| Compound | Symmetry | System | Method | Remark | Conduction-band effective mass [m_e] |
|---|---|---|---|---|---|
| PtS2 | P-3m1 | - | optB88-vdW | doubtful: it relaxed to a cell whose proportions differ from the given one's by over 8% | 0.30 |
| BiSbTe3 | Cm | - | r2SCAN+D4 | doubtful: the gap is so narrow that the bands may be inverted | 0.10 |
| CuAlHfTiO6 | R3 | - | BLYP | doubtful | 4.46 |
| rhombohedral Bi2Se3 | R-3m | 2D slab, 2L | r2SCAN+D3(BJ) | - | 0.12 |
| W2S3Se | P2/m | sheet, 1 layer | LDA | doubtful | 0.43 |
| ScSb3Se2Te4 | Pm | - | PBE+D3(BJ) | - | 0.27 |
| Pb2ZrTiO6 | P4mm | - | mBJ | doubtful | 1.18 |
| BAs | P3m1 | - | PW91 | - | 0.34 |
| BN | Fmm2 | - | r2SCAN | - | 0.46 |
| Ag4SeSO8 | F222 | - | r2SCAN | - | 0.42 |
| Y2BiSb3O8Br2 | I4mm | - | r2SCAN | - | 0.27 |
| Sb2Te3 | - | 2D slab | r2SCAN | - | 0.11 |
| WMoS2Te2 | - | sheet | PBEsol | - | 0.54 |
| La2YLuO6 | P3m1 | - | PBE | - | 1.09 |
| LaY3Al4O12 (lanthanum yttrium aluminum oxide) | Im-3m | - | PBE | - | 0.50 |
| MgZnSi2O6 | R3 | - | RPBE | - | 0.38 |